DFT results

Task: estimate the r2SCAN+rVV10 result for Mn1 Sc1 Se3 Tl1 (Cmcm, #63).
Answer: field gradient Vzz (Tl) -3.24 ×10²¹ V/m², field gradient's asymmetry (Tl) 0.47, field gradient Vzz (Mn) -3.42 ×10²¹ V/m², field gradient's asymmetry (Mn) 0.01, quadrupole coupling size (Mn) 27.3 MHz and highest NQR line (Mn) 8.18 MHz

Q: What does r2SCAN give for Eu1 H6 Mg2 (P4/mmm, #123)?
A: The energy of formation is -0.4 eV per atom.

Task: estimate the r2SCAN+rVV10 result for C12H12BBrCdN8 (P4/n).
Answer: shear modulus 11.0 GPa, Young's modulus 28.7 GPa, Poisson ratio 0.30, density 2.12 g/cm³, hydrostatic bulk modulus 20.0 GPa and universal anisotropy index 2.4

Task: estimate the r2SCAN+rVV10 shifted to the HSE06 gap result for I5 In4 K1 (I4/m, #87).
Answer: calculated onset above band gap 0.02 eV, onset of direct absorption at 10 per μm 2.75 eV, direct absorption at 589 nm 1.4 per μm and efficiency of an ideal solar cell 0.5 μm thick by direct absorption 20.3 %

Q: What does r2SCAN give for Cd1 Hg1 N2 Ti4 (P6̄m2, #187)?
A: The mean Bader basin volume (Ti) is 10.3 Å³, the mean Bader basin volume (Hg) is 24.7 Å³, the mean Bader basin volume (Cd) is 24.2 Å³ and the mean Bader basin volume (N) is 11.8 Å³.

Q: What does r2SCAN+rVV10 give for Ba1 Bi1 Sn1 Zn2 (P4/nmm, #129)?
A: The nearest neighbours (Zn–Sn) is 2.61 Å, the nearest neighbours (Zn–Bi) is 2.90 Å and the nearest neighbours (Ba–Zn) is 3.56 Å.

Task: estimate the r2SCAN result for Mg2 Mn3 S8 Sc1 (C2/m, #12).
Answer: field gradient Vzz (Mg) 0.42 ×10²¹ V/m², field gradient's asymmetry (Mg) 0.51, quadrupole coupling size (Mg) 2.02 MHz, highest NQR line (Mg) 0.580 MHz, field gradient Vzz (Sc) -1.34 ×10²¹ V/m² and field gradient's asymmetry (Sc) 0.12

Q: What does r2SCAN give for In2 O1 Sc6 (Fm3̄m, #225)?
A: The absorption of a small sphere in water (400 to 700 nm) is 20 μm²/μm³ and the absorption of a small sphere in water (700 to 1350 nm) is 5.6 μm²/μm³.

Task: estimate the r2SCAN+rVV10 result for C₁₂H₁₀CuN₄O₄ (P2₁/c, #14).
Answer: site moments (Cu) 0.65 μB

Q: What does r2SCAN give for Al1 Ca1 O1 P1 (Pmc2₁, #26)?
A: The mean Bader charge (Ca) is 1.51 e, the mean Bader charge (Al) is 2.38 e, the mean Bader charge (P) is -2.17 e and the mean Bader charge (O) is -1.72 e.

Task: estimate the r2SCAN result for Ba7 F34 Sc7 (C2/m, #12).
Answer: energy of formation -4.2 eV per atom

Task: estimate the r2SCAN result for ZrCoAl2 (Pnma).
Answer: net moment 0.0 μB per atom

Q: What does r2SCAN give for Nb5 Ta6 (C2/m, #12)?
A: The energy of formation is 0.0 eV per atom.

Task: estimate the r2SCAN+rVV10 result for Ac2 Cl1 Rh1 (R3̄m, #166).
Answer: permittivity at 633 nm (ε1) 3.1 and permittivity at 633 nm (ε2) 7.6

Q: What does r2SCAN give for ZnPbP14 (Pnma)?
A: The hydrostatic bulk modulus is 22.6 GPa.

Task: estimate the r2SCAN+U result for elpasolite Cs₂NaPuCl₆.
Answer: calculated least direct gap 2.06 eV and calculated band gap with spin-orbit coupling 1.78 eV

Q: What does r2SCAN give for Ga1 In1 Mg2 (P4/mmm, #123)?
A: The quadrupole coupling size (In) is 91.2 MHz, the highest NQR line (In) is 15.2 MHz, the field gradient Vzz (Ga) is -2.71 ×10²¹ V/m², the field gradient's asymmetry (Ga) is 0.00, the quadrupole coupling size (Ga) is 11.2 MHz and the highest NQR line (Ga) is 5.61 MHz.

Q: What does r2SCAN give for Fe1 Ge1 Hf1 (Pnma, #62)?
A: The magnetisation is 0.51 T and the spin polarisation at Fermi level is -20 %.

Q: What does r2SCAN give for C1 Mg1 Sc3 (Pm3̄m, #221)?
A: The mean Bader charge (Sc) is 1.33 e, the mean Bader charge (Mg) is -1.46 e and the mean Bader charge (C) is -2.53 e.

Q: What does r2SCAN+rVV10 give for Br4 Ca1 Fr2 (I4/mmm, #139)?
A: The electrons per atom (filled shells, Br 4p) is 5.8 and the band centre from the valence band top (filled shells, Br 4p) is -0.81 eV.

Q: What does r2SCAN give for Ti4Mn3Au (P4/mmm)?
A: The plasma frequency is 3.69 eV, the rms Fermi velocity is 3.58 ×10⁵ m/s, the resistivity times mean free path is 14.4 ×10⁻¹⁶ Ω m², the lowest plasma frequency is 3.68 eV, the highest plasma frequency is 3.70 eV and the resistivity times mean free path along best axis is 13.7 ×10⁻¹⁶ Ω m².

Task: estimate the HSE06 result for Cr1 F6 Ge2 (C2/c, #15).
Answer: sizes of the largest moments within atomic spheres (Cr) 3.15 μB

Q: What does r2SCAN give for Ag1 Ru5 Y6 (Immm, #71)?
A: The states at the Fermi level is 0.52 per eV per atom.

Q: What does r2SCAN give for Ge1 Nb2 V3 (R3̄m, #166)?
A: The field gradient Vzz (Nb) is -3.21 ×10²¹ V/m², the field gradient's asymmetry (Nb) is 0.00, the quadrupole coupling size (Nb) is 24.8 MHz, the highest NQR line (Nb) is 4.14 MHz, the field gradient Vzz (V) is -1.67 ×10²¹ V/m² and the field gradient's asymmetry (V) is 0.82.

Q: What does r2SCAN give for La5 P1 Sn3 (P6₃/mcm, #193)?
A: The colour CIELAB (L*) is 74, the colour CIELAB (a*) is -3, the colour CIELAB (b*) is 5 and the colour CIELAB (C*) is 5.

Task: estimate the r2SCAN result for Ca2 Ni3 Pd1 Sn4 (P4̄m2, #115).
Answer: absorption of a small sphere in water (400 to 700 nm) 28 μm²/μm³ and absorption of a small sphere in water (700 to 1350 nm) 5.5 μm²/μm³

Task: estimate the r2SCAN+rVV10 result for KAgPuBr5 (C2/c).
Answer: distance to the next valence band of its spin 0.00 eV and distance to the valence top of the other spin 1.09 eV

Task: estimate the r2SCAN result for Mn5 Na1 S8 (P1, #1).
Answer: elastic constant (C44) 28.7 GPa, elastic constant (C55) 26.1 GPa, elastic constant (C66) 12.1 GPa, elastic constant (C14) 2.8 GPa, elastic constant (C15) -8.7 GPa and elastic constant (C16) 7.9 GPa

Task: estimate the r2SCAN result for Ba2 Ga3 In5 (P4̄m2, #115).
Answer: mean Bader basin volume (Ba) 28.7 Å³, mean Bader basin volume (In) 28.5 Å³ and mean Bader basin volume (Ga) 24.0 Å³

Q: What does r2SCAN give for Ge1 Ru2 Ta1 (I4/mmm, #139)?
A: The nearest neighbours (Ru–Ge) is 2.68 Å and the nearest neighbours (Ru–Ta) is 2.68 Å.

Task: estimate the r2SCAN result for Np2 Se5 (P4₂/nmc, #137).
Answer: electrons per atom (filled shells, Np 6d) 2.2, electrons per atom (filled shells, Np 5f) 4.1, band centre from the Fermi level (filled shells, Np 5f) -0.68 eV, electrons per atom (filled shells, Se 4p) 4.3 and band centre from the Fermi level (filled shells, Se 4p) -2.75 eV

Task: estimate the r2SCAN result for Sr2Zn6Sn3 (P-62m).
Answer: plasma frequency 2.89 eV, rms Fermi velocity 6.13 ×10⁵ m/s, resistivity times mean free path 37.9 ×10⁻¹⁶ Ω m², lowest plasma frequency 2.00 eV, highest plasma frequency 4.13 eV and resistivity times mean free path along best axis 19.1 ×10⁻¹⁶ Ω m²